{"compound": "hexagonal IrCo6Ni", "space_group": "P-6m2", "method": "r2SCAN", "electronic DOS in a window of about ±0.4 eV centered on the Fermi energy [states/eV per atom]": 0.782, "spin polarization ratio near the Fermi energy [%]": -55.64, "maximum atom-resolved spin moment [μ_B]": 1.931}
{"compound": "luzonite (Cu3AsS4)", "system": "Zn_As center, 1-in-5 replacement", "method": "HSE06", "electronic DOS in a window of about ±0.4 eV centered on the Fermi energy [states/eV per atom]": 0.316}
{"compound": "TiSi2", "space_group": "P3212", "system": "Ta substituting for Ti, 1 in 9", "method": "r²SCAN+rVV10", "electronic DOS in a window of about ±0.4 eV centered on the Fermi energy [states/eV per atom]": 0.352}
{"compound": "tetragonal Ru2Rh3CoAl6", "space_group": "I4/mmm", "system": "Co_Rh (q = 0) center (site 1 of 2), simulation box of 24 atoms", "method": "PBEsol", "remark": "doubtful", "electronic DOS in a window of about ±0.4 eV centered on the Fermi energy [states/eV per atom]": 0.338}